Compound; Space group; Theory; Electron mass (at 13° from a) [m_e]; Electron mass (at 14° from the normal to the ac plane) [m_e]; Electron mass (at 3° from the normal to the ab plane) [m_e]
C6H10N8O5; P-1, triclinic; r²SCAN+rVV10; 4.8; 9.1; 45